Calculated properties

Calculations on an ordered monolayer of the alcohol C4H10O (R-OH → RO* + ½ H2, R = butyl) on unmodified molybdenum (110) with BEEF-vdW on rev-vdW-DF2 geometries (remark: not checked against measurements; a small difference, which magnifies errors) yield a reaction energy per added molecule (on going from 3.58 to 4.09 per nm², negative if favourable) of -1.3 eV and a reaction energy per added molecule (on going from 4.09 to 4.77 per nm², negative if favourable) of -1.0 eV. Calculations on an O atom (neighbours Ga at 1.85 Å (which has 5 O), Ga at 1.87 Å (4 O), Ga at 1.91 Å (3 O); 5.02 Å from the defect) at an O vacancy holding one H (charge 0; as H on metal; the missing O was bonded to 3 Ga; nearest metals Ga at 1.9 Å, Ga at 2.1 Å, Ga at 2.1 Å, Ga at 3.1 Å and Ga at 3.6 Å) in amorphous-phase Ga2O3 with LAK on r2SCAN geometries (remark: a learned potential made the glass; this form is never the stable one in HSE06) yield a net s spin on the atom (in its PAW sphere) of 0.012 electrons and a net p spin on the atom (in its PAW sphere) of 0.053 electrons. With HSE06 hybrid DFT, we obtain for Nb on Hf's site next to a vacancy of O in monoclinic HfO2 in P21/c (charge 0, spin 1/2, on the O site with 4 Hf at a mean 2.20 Å, about C1 symmetry, nucleus: Hf with 7 O at 2.04 to 2.24 Å, 3.56 Å from the atom with the most spin) (remark: hardly checked against measurements for such a metal; the isotropic part lacks core polarization) an isotropic ¹⁷⁷Hf hyperfine coupling a of 9.19 MHz and an axial ¹⁷⁷Hf hyperfine coupling b (A∥ = a + 2b) of 0.38 MHz. Calculations on an H atom (of a hydroxyl; nearest O at 0.969 and 2.38 Å; its O has In at 2.21 Å (which has 6 O), In at 2.22 Å (5 O), In at 2.55 Å (4 O)) at interstitial H (charge -1; as a hydroxyl; nearest metals In at 2.6 Å, Ga at 2.6 Å, In at 2.6 Å, In at 2.6 Å and Ga at 2.9 Å) in amorphous mixed oxide of indium, gallium and zinc in the atomic proportions 3:2:1 with r2SCAN meta-GGA (remark: such values missed their lab check, which had only other elements; a learned potential made the glass; it may ionize in a larger cell; metals trap two of the electrons, and in HSE06 such forms are almost never as stable as charge +1) yield a quadrupole coupling C_Q of ²H of 0.290 MHz and a field-gradient asymmetry η of 0.03. Calculations on gaseous Fe(CO)4(N2) (name: tetracarbonyl(dinitrogen)iron) with binary-encounter-Bethe (BEB) theory on Hartree-Fock orbitals with an ωB97M-V threshold (remark: not checked against measurements; its ionization threshold is unsure) yield a total electron-impact ionization cross section at 50 eV of 12.9 Å², a total electron-impact ionization cross section at 70 eV of 14.9 Å², a total electron-impact ionization cross section at 100 eV of 15.7 Å², a total electron-impact ionization cross section at 200 eV of 14.0 Å², a total electron-impact ionization cross section at 500 eV of 9.11 Å² and a total electron-impact ionization cross section at 1000 eV of 5.76 Å². With r2SCAN+rVV10, we obtain for the reaction WF6 → WF5* + F* (dissociative adsorption) on clean, OH-free siloxane surface of α-quartz SiO2(0001) (periodic cell with a 1.44 nm² cross section) (remark: one edge is a state of the slab's back) a highest occupied level of the slab (before the step, relative to vacuum) of -8.78 eV and a lowest unoccupied level of the slab (before the step, relative to vacuum) of -2.26 eV. Calculations on Ti on Si's site next to interstitial H in 4H-SiC in P63mc (4H polytype, charge 0, spin 1/2, on the quasi-cubic site of Si, about Cs symmetry, nucleus: Si with 4 C at 1.84 to 1.93 Å, 2.83 Å from the atom with the most spin) with DD-PBE0 on HSE06 geometries (remark: this charge is never the stable one) yield a net spin on the atom (in its Voronoi cell) of 0.017 electrons. With r2SCAN meta-GGA, we obtain for interstitial Ta in α-Al2O3 in R-3c (net spin 2 μB at charge -1 and 1 μB at charge -2, in a metastable form at charge -1) (remark: one charge is never the lowest (negative U); this method missed its lab check) a transition level above valence band (-1/-2) of 5.27 eV and a transition level below conduction band (-1/-2) of 1.88 eV. With ωB97M-V/SMD//B3LYP-D4, we obtain for the intermediate in the aqueous cleavage of the Si-Br bond of Si(SiH3)3-Br (a cluster model of silicon after a halogen's etch) by water (2 further explicit waters, in pure water, associative path; at this point: adduct) a Si-Br Wiberg bond order (bond to the leaving group) of 0.29, an intrinsic atomic orbital charge on the central Si of 0.32 e, an intrinsic atomic orbital charge on the leaving Br of -0.67 e and a Si-O Wiberg bond order (new bond) of 0.45. Calculations on O_i migration in fluorite CaF2 (path: the lowest for long-range travel, charge 0) with r2SCAN meta-GGA (remark: not checked against measurements) yield a migration barrier of 0.34 eV. Calculations on an O atom (neighbours Ga at 1.84 Å (which has 4 O), Zn at 2.04 Å (3 O), Zn at 2.06 Å (4 O), Zn at 2.10 Å (5 O); 2.65 Å from the defect) at an O vacancy (charge 0; the missing O was bonded to 1 Ga and 2 Zn; nearest metals Ga at 1.5 Å, Zn at 1.6 Å, Zn at 2.5 Å, Ga at 3.2 Å and Ga at 3.5 Å) in Ga-Zn-O in the amorphous phase (Ga:Zn at. ratio 5:1) with r2SCAN ΔSCF (remark: not checked against measurements; a learned potential made the glass) yield a core-level O 1s binding-energy shift (relative to its element's mean in the defect-free film) of -0.09 eV. Calculations on gaseous RuBr(CO)4 (name: bromotetracarbonylruthenium) with binary-encounter-Bethe (BEB) theory on G0W0 levels//ωB97X-D3(BJ) (remark: not checked against measurements) yield a peak total electron-impact ionization cross section of 21.6 Å² and an electron energy at the peak of the ionization cross section of 82 eV. With DFT (PBEsol), we obtain for the band of the scissor of SiH2 bonded to C and Ge (one mode per cell) at the reacting site after the step SiH3CH3(g) → SiH2CH3* + H* (at two bonded surface atoms (bare Ge and bare Ge)) on otherwise H-covered Si(110) (1.3 nm² cell) (remark: the product may have lower forms) a harmonic wavenumber of 881 cm-1. Calculations on an O atom (bonded to 1 In and 2 Zn; 3.13 Å from the defect) at interstitial H (charge -1; as H on metal; nearest metals Zn at 1.8 Å, In at 2.0 Å, Zn at 2.0 Å, Ga at 3.1 Å and Zn at 3.6 Å) in amorphous mixed oxide of indium, gallium and zinc in the atomic proportions 1:3:2 with HSE06 on r2SCAN geometries (remark: such values missed their lab check; a learned potential made the glass; usually not the lowest form at this charge; includes a lasting rearrangement of the glass) yield a quadrupole coupling C_Q of ¹⁷O of 6.34 MHz. Calculations on a T-phase (P4mm) PbZr0.5Ti0.5O3 (001) layer between two grounded Au (001) contacts (17 cation planes thick, ending in PbO, ordered alloy, fcc Au strained to fit the film, abrupt single-domain model, planes counted from the interface that the polarization points away from) with r2SCAN+rVV10 (remark: not checked against measurements) yield a density of states at the Fermi level in cation plane 13 of 3.4e-05 per eV per cation, a density of states at the Fermi level in cation plane 14 of 0.00057 per eV per cation, a density of states at the Fermi level in cation plane 15 of 0.0023 per eV per cation, a density of states at the Fermi level in cation plane 16 of 0.014 per eV per cation and a density of states at the Fermi level in cation plane 17 of 0.074 per eV per cation. Calculations on a surface Cu atom (bonded to 9 Cu, and to S of the adsorbate; 0.1 Å above the adsorbate-free surface's top heavy atom; one of 2 alike) beside intact adsorbed Me2S2 on Cu(111) (clean surface) (adsorbed at an areal density of 1.14/nm²) with r2SCAN on r2SCAN+rVV10 geometries (remark: at best metastable, as a reacted form is lower) yield a Bader charge of Cu (ground state) of 0.08 e and a Bader charge of Cu (with the core hole, counting its charge) of 0.58 e.